Simulation summary

Crystal; Case; Theory; Remark; ¹⁷O quadrupolar coupling constant C_Q [MHz]; Asymmetry parameter η of the electric field gradient tensor
amorphous InGaZnO4 of low density (5.24 g/cm³); "O atom (bonded to 1 Ga and 2 Zn; 3.98 Å from the defect) at an O vacancy (charge 0; the missing O was bonded to 2 In and 2 Zn; nearest metals In at 2.1 Å, In at 2.1 Å, Zn at 2.5 Å, Zn at 2.6 Å and Ga at 3.7 Å)"; r2SCAN; "such values missed their lab check; a learned potential made the glass; includes a lasting rearrangement of the glass"; 4.43; 0.59